DFT results

Cs2Pb2Cl3Br3 in P-4m2, at 1 GPa / PBE+D3(BJ) / orientationally averaged effective hole mass (harmonic average) 0.143 mₑ
BeHgS₂ in R3m, rhombohedral / DFT (PBE) / orientationally averaged effective hole mass (harmonic average) 0.343 mₑ / modulus of rigidity (Hill average) 27.22 GPa / modulus of elasticity (Hill average) 71.37 GPa / elastic stiffness constant C11 85.57 GPa / elastic stiffness constant C12 39.52 GPa
ordered Hf₀.₂₅Ti₀.₇₅O₂ in C2/m, monoclinic / DFT (PBE) / orientationally averaged effective hole mass (harmonic average) 2.857 mₑ
Hf₂ZrGe₃N₈ in P1, triclinic / DFT (PBE) (remark: doubtful) / orientationally averaged effective hole mass (harmonic average) 2.556 mₑ
CdSnF₆ in R3̄, rhombohedral / revPBE (remark: doubtful) / orientationally averaged effective hole mass (harmonic average) 3.617 mₑ
Cs₂PbSnI₆ in Pmc2₁, orthorhombic, +0.75% equibiaxial strain in (001) / DFT (LDA) (remark: doubtful: the k-points may have missed a band edge, or a crossing of bands) / orientationally averaged effective hole mass (harmonic average) 0.771 mₑ
In6P5As in Cm, +2% uniaxial strain along [001] / DFT (PBEsol) / orientationally averaged effective hole mass (harmonic average) 0.074 mₑ / energy difference ΔE with respect to the unstrained lattice 2.540 meV/atom / uniaxial stress σ (positive in tension) 1.726 GPa
WO₂Br₂ in Pmma, orthorhombic, ε_[100] = -0.5%, uniaxial / rev-vdW-DF2 / orientationally averaged effective hole mass (harmonic average) 1.153 mₑ / energy difference ΔE with respect to the unstrained lattice 0.428 meV/atom / uniaxial stress σ (positive in tension) -0.999 GPa
ordered Ge₀.₅Si₀.₅O₂ in P2₁, monoclinic, sheared by +1.5% between the [001] and [010] axes / DFT (PBEsol) (remark: doubtful) / orientationally averaged effective hole mass (harmonic average) 2.720 mₑ
ordered InGa₀.₅Al₀.₅O₃ in R3, rhombohedral, +1% equibiaxial strain in (0001) / DFT (PBEsol) / orientationally averaged effective hole mass (harmonic average) 1.914 mₑ / energy difference ΔE with respect to the unstrained lattice 2.313 meV/atom / mean in-plane stress (negative in compression) 3.849 GPa
Mo2S3Se in P3m1, +3% biaxial strain in the (0001) plane, other dimensions held / DFT (LDA) (remark: doubtful: the gap is so narrow that the bands may be inverted) / orientationally averaged effective hole mass (harmonic average) 0.653 mₑ
ordered Mg₀.₈Cd₀.₂S in I4̄m2, tetragonal / vdW-DF-C09 / orientationally averaged effective hole mass (harmonic average) 0.744 mₑ
MgTiO3 in R-3, on the lattice of CdTiO3 / rev-vdW-DF2 (remark: doubtful) / orientationally averaged effective hole mass (harmonic average) 2.416 mₑ
Zn6HgTe7 in R3m / DFT (LDA) / orientationally averaged effective hole mass (harmonic average) 0.208 mₑ
LaScO₃ in C2/m, monoclinic, at 12 GPa / DFT (LDA) / orientationally averaged effective hole mass (harmonic average) 2.242 mₑ
CSn₃O₈ in R3m, rhombohedral / DFT (PBEsol) (remark: doubtful) / orientationally averaged effective hole mass (harmonic average) 4.002 mₑ
Sb₂Ti₂O₇ in Fd3̄m, cubic / DFT (PBEsol) / orientationally averaged effective hole mass (harmonic average) 1.504 mₑ / modulus of rigidity (Hill average) 77.92 GPa / modulus of elasticity (Hill average) 204.8 GPa / elastic stiffness constant C11 306.6 GPa / elastic stiffness constant C12 121.8 GPa
ScBiSe₂Te in R3m, rhombohedral / PBE+D3(BJ) / orientationally averaged effective hole mass (harmonic average) 0.246 mₑ / modulus of rigidity (Hill average) 25.06 GPa / modulus of elasticity (Hill average) 62.42 GPa / elastic stiffness constant C11 84.34 GPa / elastic stiffness constant C12 23.31 GPa
ScTaCl8 in P2 / DFT (PBEsol) (remark: doubtful) / orientationally averaged effective hole mass (harmonic average) 2.116 mₑ
Al₂BN₃ in P6₃mc, hexagonal, at 8 GPa / DFT (r2SCAN) / orientationally averaged effective hole mass (harmonic average) 0.864 mₑ
NaLaHf₂O₆ in Amm2, orthorhombic, at 6 GPa / DFT (PBEsol) / orientationally averaged effective hole mass (harmonic average) 1.374 mₑ
SiO₂ in I4₁/amd, tetragonal / rev-vdW-DF2 / orientationally averaged effective hole mass (harmonic average) 2.491 mₑ
Mg₅Zn₂Se₇ in Immm, orthorhombic / rSCAN (remark: doubtful) / orientationally averaged effective hole mass (harmonic average) 0.528 mₑ
ordered Ge₀.₁Si₀.₉ in Cm, monoclinic / DFT (PBEsol) / orientationally averaged effective hole mass (harmonic average) 0.207 mₑ